Task: estimate the DFT-PBEsol result for WTa (space group #65) ((001) plane strained biaxially by +2.4%) (remark: without LO-TO splitting).
Answer: highest optical phonon frequency at Γ 191 1/cm

Q: What does DFT-PBE give for In2GaAlN4 (space group Cm) (-1% uniaxial strain along [100])?
A: The energy difference ΔE with respect to the unstrained lattice is 0.893 meV/atom and the axial stress under uniaxial loading (tensile positive) is -2.015 GPa.